Calculated properties

formula, symmetry, system, functional, remark, substitution energy E_sub [eV]
orthorhombic ordered Si0.5Ge0.25Sn0.25, "Pmm2, No. 25", "antimony replacing tin (next to 2 Ge and 2 Sn), 1-in-8 replacement", DFT-HSE06, -, 0.54
zincblende GaSb, -, "tungsten replacing gallium, 1-in-16 replacement", DFT-r2SCAN, "doubtful: a missing or small moment may come from starting with too little spin, or none", 4.01
alpha2-Ti3Al, -, "magnesium replacing titanium, 1-in-18 replacement", SevenNet-0 (machine-learned potential), -, 0.76
K3H2F, I4/mmm, "O substituting for F, 1 in 9", DFT (LDA), doubtful: it includes the strain energy of another functional's geometry, 4.28
orthorhombic CaScCuS3, "Cmcm, No. 63", "lead replacing scandium, 1-in-6 replacement", DFT-r2SCAN, -, 5.36
trigonal LuAuAl, "P31m, No. 157", "gallium replacing aluminum, 1-in-9 replacement", DFT-PBEsol, -, 0.04
rhombohedral RbK2SbBr6, "R3, No. 146", "chlorine replacing bromine (site 2 of 2), 1-in-18 replacement", r²SCAN+D3(BJ)-ATM, doubtful: it includes the strain energy of another functional's geometry, -0.25
Ti2Co3Al, Cmmm, "Mo substituting for Ti, 1 in 8", DFT-PBEsol, -, 1.57
cubic Mg7Sc, "Fm-3m, No. 225", "hafnium replacing scandium, 1-in-8 replacement", DFT-PBEsol, -, 0.73
tetragonal Cu2CdO4, "I4_1/a, No. 88", "aluminum replacing cadmium, 1-in-4 replacement", r²SCAN+SOC, -, -3.15
orthorhombic MnAu2, "Pnma, No. 62", "zinc replacing manganese, 1-in-8 replacement", AM05, doubtful: it includes the strain energy of another functional's geometry, -0.70
monoclinic Sc3Zn9Al2, "C2/m, No. 12", "lutetium replacing scandium (12-fold site), 1-in-6 replacement", DFT-HSE06, -, -0.13
trigonal HfTaSnSe6, "P3m1, No. 156", "aluminum replacing tin, 1-in-4 replacement", SevenNet-l3i5 (machine-learned potential), doubtful: it includes the strain energy of another functional's geometry, -1.08
CrB-type ScSi, Cmcm, "Ti substituting for Sc, 1 in 14", r²SCAN-L, doubtful: it includes the strain energy of another functional's geometry, 0.47
tetragonal Hf3Fe2Ni, "P4/mmm, No. 123", "platinum replacing nickel, 1-in-4 replacement", DFT-HSE06, -, -1.53
trigonal ordered Ge0.75Si0.25, "P3m1, No. 156", "phosphorus replacing silicon (site 1 of 4), 1-in-12 replacement", DFT-PBEsol, -, 0.33
monoclinic CaSeO3, "P2_1/c, No. 14", "indium replacing selenium, 1-in-8 replacement", DFT-PBEsol, -, 1.64
orthorhombic Ag3PSe4, "Pmn2_1, No. 31", "nickel replacing phosphorus, 1-in-4 replacement", DFT-PBEsol, -, 0.91
Nb3Al2C, P4132, "Ca substituting for Nb, 1 in 12", DFT-HSE06, doubtful: it includes the strain energy of another functional's geometry, 3.19
orthorhombic Ba2AuCu3As4, "C222, No. 21", "zinc replacing arsenic (site 1 of 3), 1-in-12 replacement", DFT-PBEsol, -, 0.62
rhombohedral Sr3Pd7In2, "R-3m, No. 166", "sodium replacing strontium (20-fold site), 1-in-12 replacement", r²SCAN+SOC, doubtful: it includes the strain energy of another functional's geometry, 0.70
triclinic ordered In0.8Ga0.2P0.4As0.6, "P1, No. 1", "nitrogen replacing phosphorus (next to 1 Ga and 3 In), 1-in-6 replacement", DFT-HSE06, doubtful: it includes the strain energy of another functional's geometry, 1.56
tetragonal CeNi9Si2, "I4_1/amd, No. 141", "cobalt replacing nickel (12-fold site), 1-in-18 replacement", rMS-RPBEl, doubtful: it includes the strain energy of another functional's geometry, 0.31
hexagonal SrRh6As4, "P-6m2, No. 187", "silicon replacing arsenic (9-fold site), 1-in-12 replacement", rev-vdW-DF2, doubtful: it includes the strain energy of another functional's geometry, -1.39